Calculated properties

| formula | case | theory | remark | result |
|---|---|---|---|---|
| low-density a-InGaZnO4 (ρ = 5.53 g/cm³) | O atom (bonded to 2 In, 1 Ga and 1 Zn; 2.60 Å from the defect) at interstitial H (charge -1; as a hydroxyl; nearest metals Zn at 2.4 Å, Ga at 2.4 Å, Ga at 2.5 Å, Ga at 2.6 Å and In at 2.7 Å) | r2SCAN | not checked against measurements; a learned potential made the glass; metals trap two of the electrons, and in HSE06 such forms are almost never as stable as charge +1; includes a lasting rearrangement of the glass; without the cell's charged background, about 0.2 eV higher per unit of positive charge; with the core hole its sign may differ | initial-state ΔBE(O 1s) vs. the O mean in the defect-free film -0.08 eV; initial-state contribution to the O 1s binding energy shift, referenced to the same atom with no defect present -0.48 eV |
| hydroxylated α-cristobalite SiO2(101) (single silanols, 4.9 OH/nm²) | surface O atom (bonded to H and Si, and to Ga of the adsorbate; donating an H bond to O; 0.1 Å below the adsorbate-free surface's top heavy atom) beside the adsorbed product of the step O-GaEt2* + H2O → O-GaEt(OH)* + C2H6 (earlier: GaEt3 binds at O-H and loses Et as C2H6), adsorbate coverage of 0.61 per nm² | r2SCAN on r2SCAN+rVV10 geometries | the product may have lower forms | net Bader charge of the oxygen atom in the ground state -1.46 e; Bader charge on O in the core-hole state, including the charge of the hole -1.03 e |